According to DFT-PBE, the (112̄0) surface of GaTaC₂ (space group R3m) (6.9 Å thick layer) has an electron affinity of 3.59 eV.
At the DFT-PBEsol level, the (112̄0) surface of TiSiC₂ (space group P6₃mc) (4.8 Å thick layer) shows an electron affinity of 4.32 eV.
At the PBE0@PBE level, the (0001) surface of α-quartz GeO₂ (space group P3₂21) (7.6 Å thick layer) shows an electron affinity of 4.82 eV.
At the DFT-PBE level, the (100) surface of tetragonal HfO₂ (12.4 Å thick layer) shows an electron affinity of 1.77 eV. In the lab, HfO2 (phase not stated) shows an electron affinity of 2.7 eV.
At the DFT-PBEsol level, the (110) surface of zinc-blende GaN (11.1 Å thick layer) shows an electron affinity of 4.25 eV. In experiments on GaN (P63mc), the electron affinity is 4.11 eV (n-type).
According to DFT (LDA), the (112̄0) surface of GeSi₂ (space group P3m1) (H-passivated thin film, t = 3.9 Å) has an electron affinity of 3.16 eV.
According to DFT-PBE, the (010) surface of In₃GaN₄ (space group Cm) (5.2 Å thick layer) has an electron affinity of 4.78 eV.
According to PW91, the (112̄0) surface of hexagonal LiO (6.3 Å thick layer) has an electron affinity of 2.22 eV.